Simulation summary

With HSE, we obtain for F on O's site in amorphous In-Ga-Zn oxide (In:Ga:Zn = 3:1:2) (at an O site originally bonded to Ga at 1.95 Å, In at 2.08 Å, In at 2.19 Å, In at 2.27 Å) (remark: a learned potential made the glass; not checked against measurements; one site in one model) an E_c − ε(-1/+1) of -0.23 eV.

Calculations on the gas-phase dissociation MoMeF2 → MoMeF + F with ωB97M-V//ωB97X-D3(BJ) (remark: not checked against measurements) yield a ΔE_diss(0 K) of 5.46 eV.

With r²SCAN, we obtain for an O atom (bonded to 1 In and 3 Zn; 3.16 Å from the defect) at an O vacancy holding one H (charge +1; as H on metal; the missing O was bonded to 1 In and 2 Zn; nearest metals In at 1.9 Å, Zn at 2.2 Å, Zn at 2.3 Å, Zn at 3.3 Å and In at 4.1 Å) in amorphous InGaZnO4 with a low mass density of 5.24 g cm⁻³ (remark: such values missed their lab check; a learned potential made the glass; includes a lasting rearrangement of the glass) a NQCC C_Q for ¹⁷O of 2.28 MHz and an asymmetry parameter of the nuclear quadrupole interaction of 0.74.

With rev-vdW-DF2, we obtain for N absorbed interstitially just under the (110) surface of W (areal nitrogen concentration 1.8 nm⁻², lowest-energy configuration with the atom in the first 2.15 Å below the surface) a lowest of three vibrational eigenfrequencies with only the N atom free to move of 355 cm-1, a middle of the three vibrational frequencies of N (host atoms fixed) of 402 cm-1 and a highest of the three vibrational frequencies of N (host atoms fixed) of 781 cm-1.

With RPBE on rescaled r2SCAN geometries, we obtain for the point defect Br_i in Ru (ruthenium) (P63/mmc, no. 194) (most favorable position, Br 4-fold coordinated by Ru, with respect to Br in gaseous Br2) (remark: not checked against measurements; the small cell strains the interstitial, raising its energy) a solution energy without ZPE correction of 9.31 eV and an E_sol incl. r2SCAN ZPE of 9.36 eV.

With scalar-relativistic r2SCAN, we obtain for the nickel–tantalum neutral-atom pair in isolation (ΔE = E_pair − ΣE_atom, lowest electronic state identified) (remark: not checked against measurements) an interaction potential at an internuclear distance of 0.35 Å of 7308.4 eV, an interaction potential at an internuclear distance of 0.4 Å of 4916.8 eV, an interaction potential at an internuclear distance of 0.45 Å of 3418.3 eV, an interaction potential at an internuclear distance of 0.5 Å of 2443.5 eV, an interaction potential at an internuclear distance of 0.6 Å of 1305.5 eV and an interaction potential at an internuclear distance of 0.7 Å of 705.1 eV.

With GGA-PBEsol, we obtain for polar orthorhombic (Pca21) ZrO2 with Sb on 6.25% of the cation sites and compensating vacancies on 1.56% of the O sites (stress-free, one quasi-random Zr30Sb2O63 cell) a tr(ε^S)/3 (static, relative) of 27.3, a long-axis (a) static dielectric constant, strain-clamped of 24.1, an ε_b at fixed strain (static) of 29.3 and a static dielectric tensor component ε_33 at fixed strain, with 3 along the polar axis c of 28.5.

Calculations on cyclo[CH(O)CHCHCHCHCH]* → cyclo[CCHCH(O)CHCHCH]* + H* on Mo(321) with harmonic transition-state theory on rev-vdW-DF2 (remark: this method missed its lab check on barriers) yield a log10 of the forward rate constant in s⁻¹ at 200 °C of 2.6, a log10 of the forward rate constant in s⁻¹ at 300 °C of 4.4, a log10 of the forward rate constant in s⁻¹ at 400 °C of 5.7 and a log10 k_b (s⁻¹ per site, unit coverages) at 300 °C of 2.6.

Calculations on gas-phase abstraction from MoO2Br2 by atomic hydrogen to form MoO2Br and HBr with transition-state theory with Eckart tunneling on ωB97M-V//ωB97X-D3(BJ) (remark: not checked against measurements; a far lower saddle may exist; another path may be far faster) yield a log10 of the reaction efficiency k/k_coll at 100 °C in the high-pressure limit of -6.6, a log10 of the reaction efficiency k/k_coll at 200 °C in the high-pressure limit of -5.7, a log10 of the reaction efficiency k/k_coll at 300 °C in the high-pressure limit of -5.1 and a log10 of the reaction efficiency k/k_coll at 400 °C in the high-pressure limit of -4.6.

With r²SCAN, we obtain for a Ti atom (bonded to 1 O at 1.76 Å and 5 N at 2.04 to 2.31 Å; bonded to the added O; in the electrode's outer plane) at interstitial O (1.8 Å into the monoclinic ZrO2(010) from the electrode's outer plane) in a stack of monoclinic ZrO2(010) between TiN(001) electrodes with 5.5 more O per nm² (remark: one small model of the interface; includes a wider rearrangement of the stack) a q_Bader(Ti) in the ground state of 2.04 e.

Calculations on the reaction NCO(g) → CO(g) + N(g) (parent molecule: the neutral radical of the isocyanato ligand) with PBE0-D3(BJ)//ωB97X-D3(BJ) (remark: not checked against measurements) yield a ΔE_diss(0 K) of 2.87 eV.

Calculations on benzenethiol adsorbed on a-HfO2 slab with 6.7 surface OH per nm² (1.19 nm² supercell) with rev-vdW-DF2//r2SCAN+rVV10 (remark: not checked against measurements; one patch of a glass that a learned potential made) yield a molecular adsorption energy (negative if bound) of -0.89 eV.